Computed values

## a-In–Ga–Zn–O with cation ratio In:Ga:Zn = 1:1:2, O atom (bonded to 1 In and 2 Ga; 3.37 Å from the defect) at an O vacancy holding one H (charge +1; as H on metal; the missing O was bonded to 2 Ga and 1 Zn; nearest metals Ga at 1.8 Å, Zn at 2.2 Å, Ga at 2.9 Å, Zn at 3.1 Å and Zn at 3.2 Å)
DFT (r2SCAN) results
remark: not checked against measurements; a learned potential made the glass; includes a lasting rearrangement of the glass; without the cell's charged background, about 0.2 eV higher per unit of positive charge; with the core hole its sign may differ
initial-state ΔBE(O 1s) vs. the O mean in the defect-free film: 0.85 eV
initial-state O 1s core-level binding energy shift relative to the same atom in the defect-free structure: 0.07 eV

## amorphous InGaZnO₄ with a low mass density of 5.24 g cm⁻³, O atom (bonded to 1 In, 1 Ga and 1 Zn; to 1 In, 1 Ga and 2 Zn without the defect; 2.93 Å from the defect) at an O vacancy with one H 2.8 Å away (charge -1; as H on metal; the missing O was bonded to 2 Ga and 2 Zn; the metals nearest to the vacant site are Ga at 1.5 Å, Ga at 1.6 Å, Zn at 2.5 Å, Zn at 2.8 Å and Ga at 3.6 Å)
DFT (r2SCAN) results
remark: not checked against measurements; a learned potential made the glass; metals trap two of the electrons, and in HSE06 such forms are almost never as stable as charge +1; without the cell's charged background, about 0.2 eV higher per unit of positive charge; with the core hole its sign may differ
initial-state ΔBE(O 1s) vs. the O mean in the defect-free film: -0.52 eV
initial-state O 1s core-level binding energy shift relative to the same atom in the defect-free structure: -0.42 eV

## amorphous gallium-zinc oxide (1:5 Ga:Zn), O atom (bonded to 1 Ga and 3 Zn; 3.64 Å from the defect) at interstitial H (charge -1; as H on metal; nearest metals Zn at 1.6 Å, Zn at 1.6 Å, Zn at 2.8 Å, Zn at 2.9 Å and Zn at 3.2 Å)
DFT (r2SCAN) results
remark: not checked against measurements; a learned potential made the glass; usually not the lowest form at this charge; includes a lasting rearrangement of the glass; without the cell's charged background, about 0.2 eV higher per unit of positive charge; with the core hole its sign may differ
initial-state ΔBE(O 1s) vs. the O mean in the defect-free film: 0.54 eV
initial-state O 1s core-level binding energy shift relative to the same atom in the defect-free structure: 0.01 eV

## amorphous Ga-Zn oxide (Ga:Zn = 5:1), O atom (bonded to 3 Ga; 3.78 Å from the defect) at an O vacancy (charge +2; the missing O was bonded to 2 Ga and 1 Zn; nearest metals Ga at 2.0 Å, Ga at 2.1 Å, Zn at 2.5 Å, Ga at 3.6 Å and Zn at 3.7 Å)
DFT (r2SCAN) results
remark: not checked against measurements; a learned potential made the glass; without the cell's charged background, about 0.2 eV higher per unit of positive charge; with the core hole its sign may differ
initial-state ΔBE(O 1s) vs. the O mean in the defect-free film: 0.66 eV
initial-state O 1s core-level binding energy shift relative to the same atom in the defect-free structure: 0.35 eV

## amorphous indium-zinc oxide (1:2 In:Zn), O atom (bonded to 2 In and 2 Zn; 3.15 Å from the defect) at an O vacancy holding one H (charge +1; as H on metal; the missing O was bonded to 4 Zn; nearest metals Zn at 1.9 Å, Zn at 1.9 Å, Zn at 2.0 Å, Zn at 2.5 Å and Zn at 3.5 Å)
DFT (r2SCAN) results
remark: not checked against measurements; a learned potential made the glass; without the cell's charged background, about 0.2 eV higher per unit of positive charge; with the core hole its sign may differ
initial-state ΔBE(O 1s) vs. the O mean in the defect-free film: 0.23 eV
initial-state O 1s core-level binding energy shift relative to the same atom in the defect-free structure: 0.14 eV

## amorphous indium-zinc oxide (1:1 In:Zn), O atom (bonded to 1 In and 3 Zn; 3.29 Å from the defect) at an O vacancy with one H 2.0 Å away (charge -1; as H on metal; the missing O was bonded to 1 In and 3 Zn; the metals nearest to the vacant site are In at 1.6 Å, Zn at 1.9 Å, Zn at 2.1 Å, Zn at 2.6 Å and Zn at 3.3 Å)
DFT (r2SCAN) results
remark: not checked against measurements; a learned potential made the glass; it may ionize in a larger cell; metals trap two of the electrons, and in HSE06 such forms are almost never as stable as charge +1; without the cell's charged background, about 0.2 eV higher per unit of positive charge; with the core hole its sign may differ
initial-state ΔBE(O 1s) vs. the O mean in the defect-free film: -0.04 eV
initial-state O 1s core-level binding energy shift relative to the same atom in the defect-free structure: 0.26 eV

## a-In–Ga–Zn–O with cation ratio In:Ga:Zn = 3:2:1, O atom (bonded to 2 In and 1 Ga; 3.62 Å from the defect) at an O vacancy (charge 0; the missing O was bonded to 3 In; nearest metals In at 1.9 Å, In at 1.9 Å, In at 2.5 Å, In at 3.0 Å and Ga at 3.4 Å)
DFT (r2SCAN) results
remark: not checked against measurements; a learned potential made the glass; with the core hole its sign may differ
initial-state ΔBE(O 1s) vs. the O mean in the defect-free film: -0.14 eV
initial-state O 1s core-level binding energy shift relative to the same atom in the defect-free structure: -0.18 eV

## Ga₂O₃ with an amorphous structure, O atom (bonded to 3 Ga; 2.85 Å from the defect) at an O vacancy (charge 0; the missing O was bonded to 3 Ga; nearest metals Ga at 1.6 Å, Ga at 1.8 Å, Ga at 2.1 Å, Ga at 3.1 Å and Ga at 3.3 Å)
DFT (r2SCAN) results
remark: not checked against measurements; a learned potential made the glass; with the core hole its sign may differ
initial-state ΔBE(O 1s) vs. the O mean in the defect-free film: 0.48 eV
initial-state O 1s core-level binding energy shift relative to the same atom in the defect-free structure: 0.02 eV

## amorphous In-Ga oxide (In:Ga = 3:1), O atom (bonded to 3 In and 1 Ga; 3.12 Å from the defect) at interstitial H (charge +1; as a hydroxyl; nearest metals In at 2.5 Å, In at 2.7 Å, In at 2.9 Å, In at 3.0 Å and In at 3.1 Å)
DFT (r2SCAN) results
remark: not checked against measurements; a learned potential made the glass; without the cell's charged background, about 0.2 eV higher per unit of positive charge; with the core hole its sign may differ
initial-state ΔBE(O 1s) vs. the O mean in the defect-free film: 0.54 eV
initial-state O 1s core-level binding energy shift relative to the same atom in the defect-free structure: 0.17 eV

## amorphous In-Ga-Zn oxide (In:Ga:Zn = 2:3:1), O atom (bonded to 1 In and 2 Ga; 2.77 Å from the defect) at an O vacancy (charge 0; the missing O was bonded to 2 In and 2 Ga; nearest metals Ga at 1.6 Å, In at 2.0 Å, In at 2.2 Å, Ga at 2.2 Å and Zn at 3.5 Å)
DFT (r2SCAN) results
remark: not checked against measurements; a learned potential made the glass; with the core hole its sign may differ
initial-state ΔBE(O 1s) vs. the O mean in the defect-free film: -0.29 eV
initial-state O 1s core-level binding energy shift relative to the same atom in the defect-free structure: 0.24 eV

## amorphous indium-gallium oxide (1:5 In:Ga), O atom (bonded to 1 In and 3 Ga; 3.89 Å from the defect) at an O vacancy (charge 0; the missing O was bonded to 1 In and 2 Ga; nearest metals In at 1.8 Å, Ga at 1.8 Å, Ga at 3.0 Å, Ga at 3.1 Å and Ga at 3.5 Å)
DFT (r2SCAN) results
remark: not checked against measurements; a learned potential made the glass; with the core hole its sign may differ
initial-state ΔBE(O 1s) vs. the O mean in the defect-free film: -0.22 eV
initial-state O 1s core-level binding energy shift relative to the same atom in the defect-free structure: -0.04 eV

## amorphous In-Ga-Zn oxide (In:Ga:Zn = 1:2:1), O atom (bonded to 1 In, 1 Ga and 2 Zn; 3.43 Å from the defect) at interstitial H (charge -1; as a hydroxyl; nearest metals Ga at 2.5 Å, Ga at 2.5 Å, Ga at 2.8 Å, In at 2.8 Å and In at 3.0 Å)
DFT (r2SCAN) results
remark: not checked against measurements; a learned potential made the glass; it may ionize in a larger cell; metals trap two of the electrons, and in HSE06 such forms are almost never as stable as charge +1; includes a lasting rearrangement of the glass; without the cell's charged background, about 0.2 eV higher per unit of positive charge; with the core hole its sign may differ
initial-state ΔBE(O 1s) vs. the O mean in the defect-free film: 0.52 eV
initial-state O 1s core-level binding energy shift relative to the same atom in the defect-free structure: 0.08 eV

## amorphous Ga-Zn oxide (Ga:Zn = 1:1), O atom (bonded to 2 Ga and 1 Zn; 3.68 Å from the defect) at interstitial H (charge -1; as a hydroxyl; nearest metals Zn at 2.4 Å, Ga at 2.4 Å, Zn at 2.4 Å, Zn at 2.6 Å and Ga at 3.2 Å)
DFT (r2SCAN) results
remark: not checked against measurements; a learned potential made the glass; metals trap two of the electrons; includes a lasting rearrangement of the glass; without the cell's charged background, about 0.2 eV higher per unit of positive charge; with the core hole its sign may differ
initial-state ΔBE(O 1s) vs. the O mean in the defect-free film: -0.15 eV
initial-state O 1s core-level binding energy shift relative to the same atom in the defect-free structure: -0.14 eV

## amorphous indium-zinc oxide (2:1 In:Zn), O atom (neighbours In at 2.10 Å (which has 5 O), In at 2.11 Å (3 O), In at 2.29 Å (6 O); 2.41 Å from the defect) at an O vacancy (charge 0; the missing O was bonded to 4 In; nearest metals In at 1.7 Å, In at 2.4 Å, In at 2.5 Å, In at 2.8 Å and Zn at 3.7 Å)
DFT (r2SCAN) results
remark: not checked against measurements; a learned potential made the glass; includes a lasting rearrangement of the glass; with the core hole its sign may differ
initial-state ΔBE(O 1s) vs. the O mean in the defect-free film: -0.17 eV
initial-state O 1s core-level binding energy shift relative to the same atom in the defect-free structure: 0.66 eV

## amorphous In-Ga-Zn oxide (In:Ga:Zn = 1:1:4), O atom (bonded to 1 In, 1 Ga and 1 Zn; to 1 In, 2 Ga and 1 Zn without the defect; 2.95 Å from the defect) at interstitial H (charge +1; as a hydroxyl; nearest metals Zn at 2.4 Å, Ga at 2.4 Å, Zn at 2.6 Å, In at 2.7 Å and Ga at 3.3 Å)
DFT (r2SCAN) results
remark: not checked against measurements; a learned potential made the glass; includes a lasting rearrangement of the glass; without the cell's charged background, about 0.2 eV higher per unit of positive charge; with the core hole its sign may differ
initial-state ΔBE(O 1s) vs. the O mean in the defect-free film: -0.10 eV
initial-state O 1s core-level binding energy shift relative to the same atom in the defect-free structure: -0.36 eV

## amorphous indium-zinc oxide (5:1 In:Zn), O atom (bonded to 4 In; to 3 In without the defect; 2.73 Å from the defect) at an O vacancy holding two H (charge +2; as one H on metal and a hydroxyl; the missing O was bonded to 3 In; nearest metals In at 2.0 Å, In at 2.1 Å, In at 2.3 Å, Zn at 3.4 Å and In at 3.6 Å)
DFT (r2SCAN) results
remark: not checked against measurements; a learned potential made the glass; without the cell's charged background, about 0.2 eV higher per unit of positive charge; with the core hole its sign may differ
initial-state ΔBE(O 1s) vs. the O mean in the defect-free film: 0.60 eV
initial-state O 1s core-level binding energy shift relative to the same atom in the defect-free structure: 0.36 eV

## amorphous In-Ga-Zn oxide (In:Ga:Zn = 2:1:1), O atom (bonded to 2 In, 1 Ga and 1 Zn; 3.35 Å from the defect) at an O vacancy holding two H (charge 0; as two H on metals; the missing O was bonded to 3 In; nearest metals In at 1.9 Å, In at 2.1 Å, In at 2.3 Å, In at 3.1 Å and Ga at 3.4 Å)
DFT (r2SCAN) results
remark: not checked against measurements; a learned potential made the glass; with the core hole its sign may differ
initial-state ΔBE(O 1s) vs. the O mean in the defect-free film: 0.16 eV
initial-state O 1s core-level binding energy shift relative to the same atom in the defect-free structure: 0.33 eV

## a-In–Ga–Zn–O with cation ratio In:Ga:Zn = 1:3:2, O atom (bonded to 1 In and 2 Ga; to 1 In, 1 Ga and 2 Zn without the defect; 1.59 Å from the defect) at an O vacancy (charge +2; the missing O was bonded to 3 Ga; nearest metals Ga at 1.9 Å, Ga at 2.1 Å, Ga at 2.4 Å, Ga at 3.3 Å and Ga at 3.3 Å)
DFT (r2SCAN) results
remark: not checked against measurements; a learned potential made the glass; includes a lasting rearrangement of the glass; without the cell's charged background, about 0.2 eV higher per unit of positive charge; with the core hole its sign may differ
initial-state ΔBE(O 1s) vs. the O mean in the defect-free film: 0.42 eV
initial-state O 1s core-level binding energy shift relative to the same atom in the defect-free structure: -0.07 eV

## a-In–Ga–Zn–O with cation ratio In:Ga:Zn = 2:1:3, O atom (bonded to 2 In, 1 Ga and 1 Zn; 3.82 Å from the defect) at interstitial H (charge +1; as a hydroxyl; nearest metals Zn at 2.4 Å, In at 2.7 Å, In at 2.7 Å, Zn at 2.9 Å and Zn at 3.0 Å)
DFT (r2SCAN) results
remark: not checked against measurements; a learned potential made the glass; without the cell's charged background, about 0.2 eV higher per unit of positive charge; with the core hole its sign may differ
initial-state ΔBE(O 1s) vs. the O mean in the defect-free film: 1.02 eV
initial-state O 1s core-level binding energy shift relative to the same atom in the defect-free structure: 0.55 eV

## amorphous gallium-zinc oxide (2:1 Ga:Zn), O atom (bonded to 2 Ga and 1 Zn; 3.74 Å from the defect) at interstitial H (charge -1; as a hydroxyl; nearest metals Ga at 2.4 Å, Ga at 2.4 Å, Ga at 2.6 Å, Ga at 2.9 Å and Ga at 3.0 Å)
DFT (r2SCAN) results
remark: not checked against measurements; a learned potential made the glass; metals trap two of the electrons; includes a lasting rearrangement of the glass; without the cell's charged background, about 0.2 eV higher per unit of positive charge; with the core hole its sign may differ
initial-state ΔBE(O 1s) vs. the O mean in the defect-free film: 0.25 eV
initial-state O 1s core-level binding energy shift relative to the same atom in the defect-free structure: -0.23 eV

## In₂O₃ with an amorphous structure, O atom (bonded to 4 In; 3.50 Å from the defect) at interstitial H (charge +1; as a hydroxyl; nearest metals In at 2.7 Å, In at 2.7 Å, In at 2.7 Å, In at 3.2 Å and In at 3.8 Å)
DFT (r2SCAN) results
remark: not checked against measurements; a learned potential made the glass; the structure isn't a minimum in HSE06; without the cell's charged background, about 0.2 eV higher per unit of positive charge; with the core hole its sign may differ
initial-state ΔBE(O 1s) vs. the O mean in the defect-free film: 0.05 eV
initial-state O 1s core-level binding energy shift relative to the same atom in the defect-free structure: 0.07 eV

## amorphous In-Ga-Zn oxide (In:Ga:Zn = 1:4:1), O atom (bonded to 3 Ga; 2.43 Å from the defect) at interstitial H (charge -1; as H on metal; nearest metals Ga at 1.7 Å, Ga at 1.8 Å, Ga at 2.7 Å, Ga at 2.9 Å and Zn at 3.2 Å)
DFT (r2SCAN) results
remark: not checked against measurements; a learned potential made the glass; usually not the lowest form at this charge; without the cell's charged background, about 0.2 eV higher per unit of positive charge; with the core hole its sign may differ
initial-state ΔBE(O 1s) vs. the O mean in the defect-free film: -0.20 eV
initial-state O 1s core-level binding energy shift relative to the same atom in the defect-free structure: -0.49 eV

## a-In–Ga–Zn–O with cation ratio In:Ga:Zn = 2:1:2, O atom (bonded to 2 In and 1 Ga; 3.81 Å from the defect) at interstitial H (charge -1; as a hydroxyl; nearest metals Zn at 2.6 Å, Zn at 2.7 Å, In at 2.7 Å, Ga at 3.0 Å and Zn at 3.2 Å)
DFT (r2SCAN) results
remark: not checked against measurements; a learned potential made the glass; it may ionize in a larger cell; metals trap two of the electrons, and in HSE06 such forms are almost never as stable as charge +1; includes a lasting rearrangement of the glass; without the cell's charged background, about 0.2 eV higher per unit of positive charge; with the core hole its sign may differ
initial-state ΔBE(O 1s) vs. the O mean in the defect-free film: 0.06 eV
initial-state O 1s core-level binding energy shift relative to the same atom in the defect-free structure: 0.04 eV

## a-In–Ga–Zn–O with cation ratio In:Ga:Zn = 3:1:1, O atom (bonded to 1 In and 3 Zn; 3.74 Å from the defect) at interstitial H (charge -1; as a hydroxyl; nearest metals In at 2.3 Å, Zn at 2.3 Å, Zn at 2.6 Å, In at 2.7 Å and In at 2.8 Å)
DFT (r2SCAN) results
remark: not checked against measurements; a learned potential made the glass; it may ionize in a larger cell; metals trap two of the electrons, and in HSE06 such forms are almost never as stable as charge +1; without the cell's charged background, about 0.2 eV higher per unit of positive charge; with the core hole its sign may differ
initial-state ΔBE(O 1s) vs. the O mean in the defect-free film: 0.09 eV
initial-state O 1s core-level binding energy shift relative to the same atom in the defect-free structure: 0.27 eV

## amorphous indium-gallium oxide (2:1 In:Ga), O atom (bonded to 3 In and 1 Ga; 2.56 Å from the defect) at an O vacancy (charge 0; the missing O was bonded to 4 In; nearest metals In at 1.8 Å, In at 1.9 Å, In at 2.4 Å, In at 2.5 Å and Ga at 3.5 Å)
DFT (r2SCAN) results
remark: not checked against measurements; a learned potential made the glass; with the core hole its sign may differ
initial-state ΔBE(O 1s) vs. the O mean in the defect-free film: 0.42 eV
initial-state O 1s core-level binding energy shift relative to the same atom in the defect-free structure: 0.25 eV

## amorphous indium-zinc oxide (1:5 In:Zn), O atom (bonded to 1 In and 3 Zn; 3.26 Å from the defect) at an O vacancy (charge 0; the missing O was bonded to 4 Zn; nearest metals Zn at 1.6 Å, Zn at 1.7 Å, Zn at 1.8 Å, Zn at 2.5 Å and In at 3.0 Å)
DFT (r2SCAN) results
remark: not checked against measurements; a learned potential made the glass; it may ionize in a larger cell; with the core hole its sign may differ
initial-state ΔBE(O 1s) vs. the O mean in the defect-free film: -0.15 eV
initial-state O 1s core-level binding energy shift relative to the same atom in the defect-free structure: -0.12 eV

## amorphous In-Ga oxide (In:Ga = 1:1), O atom (bonded to 3 In; 2.89 Å from the defect) at an O vacancy holding one H (charge +1; as H on metal; the missing O was bonded to 1 In and 2 Ga; nearest metals Ga at 1.9 Å, Ga at 1.9 Å, In at 2.4 Å, In at 3.4 Å and Ga at 3.5 Å)
DFT (r2SCAN) results
remark: not checked against measurements; a learned potential made the glass; without the cell's charged background, about 0.2 eV higher per unit of positive charge; with the core hole its sign may differ
initial-state ΔBE(O 1s) vs. the O mean in the defect-free film: -0.14 eV
initial-state O 1s core-level binding energy shift relative to the same atom in the defect-free structure: 0.25 eV

## a-In–Ga–Zn–O with cation ratio In:Ga:Zn = 4:1:1, O atom (bonded to 3 In and 1 Ga; to 4 In and 1 Ga without the defect; 3.05 Å from the defect) at interstitial H (charge +1; as a hydroxyl; nearest metals Zn at 2.3 Å, Ga at 2.5 Å, In at 2.6 Å, In at 3.4 Å and In at 3.4 Å)
DFT (r2SCAN) results
remark: not checked against measurements; a learned potential made the glass; includes a lasting rearrangement of the glass; without the cell's charged background, about 0.2 eV higher per unit of positive charge; with the core hole its sign may differ
initial-state ΔBE(O 1s) vs. the O mean in the defect-free film: 0.06 eV
initial-state O 1s core-level binding energy shift relative to the same atom in the defect-free structure: -0.40 eV